(NH4)2(Br3)Br in #17 | DD-RSH-CAM with spin-orbit coupling | theoretical electronic band gap 4.43 eV
Cu6TaVS8 in #216 | hybrid DFT (HSE06) | theoretical electronic band gap 2.22 eV
AgSbP2S6 in #163 | hybrid DFT (HSE06) | theoretical electronic band gap 1.90 eV
K3Au3As2 in #166 | hybrid DFT (HSE06) | theoretical electronic band gap 1.60 eV